Computed values

* a single Co adatom on Cu(100) with W in a quarter of its top layer: r2SCAN+rVV10 (remark: not checked against measurements; the adatom is metastable, as it's lower once it enters or rearranges the surface; the adatom is partly embedded, or the surface buckles under it; the added element's arrangement is assumed) minimum activation energy for surface diffusion by hopping 0.525 eV, E_a for exchange with a surface atom 0.710 eV
* Os/InAs(110) (single adatom, bare surface): rev-vdW-DF2 (remark: the same calculation in r2SCAN+rVV10 missed its lab check on barriers; a lower site may have been missed; the adatom is metastable, as it's lower once it enters or rearranges the surface; it may sink or react before it hops) minimum activation energy for surface diffusion by hopping 0.841 eV
* adsorbed Ti monomer on compressively strained Ni(111) (1.5%, biaxial): RPBE (remark: not checked against measurements) minimum activation energy for surface diffusion by hopping 0.107 eV
* single molybdenum adatom on Al(111) whose surface layer is a quarter Pd: RPBE (remark: not checked against measurements; the adatom is partly embedded, or the surface buckles under it; functionals disagree on its spin; the added element's arrangement is assumed) minimum activation energy for surface diffusion by hopping 0.900 eV, E_a for exchange with a surface atom 0.061 eV
* a single Co adatom on Ta(110) with Mo in a quarter of its top layer: PBEsol (remark: not checked against measurements; functionals disagree on its spin; the added element's arrangement is assumed) minimum activation energy for surface diffusion by hopping 0.737 eV, E_a for exchange with a surface atom 1.069 eV
* individual sulfur adatom on the surface of monolayer 1T-ZrS2: rev-vdW-DF2 (remark: the same calculation in r2SCAN+rVV10 missed its lab check on barriers) minimum activation energy for surface diffusion by hopping 0.552 eV
* single Ga adatom on the Zn(0001) surface: RPBE (remark: the same calculation in r2SCAN+rVV10 missed its lab check on barriers) minimum activation energy for surface diffusion by hopping 0.020 eV